Compound & Case & Functional & Remark & Spin density integrated over the atom's Voronoi cell [electrons] \\
\hline
ferroelectric orthorhombic HfO$_{2}$ & magnesium–magnesium complex (Mg$_{\mathrm{Hf}}$–Mg$_{\mathrm{Hf}}$), charge -1, spin 1/2, about C1 symmetry, nucleus: Hf with 7 O at 2.04 to 2.30 Å, 2.3 Å from the atom with the most spin & r2SCAN on HSE06 geometries & this charge is never the stable one; the electron may be partly the host's own & -0.006 \\
4H-SiC & boron–sulfur complex (B$_{\mathrm{Si}}$–S$_{\mathrm{C}}$), 4H polytype, charge 0, spin 1/2, on the hexagonal site of C and the hexagonal site of Si, about Cs symmetry, nucleus: Si with 4 C at 1.88 to 1.89 Å, 3.1 Å from the atom with the most spin, mean of 2 alike & r2SCAN on HSE06 geometries & the cell is far too small for this state; sensitive to the k-mesh & 0.017 \\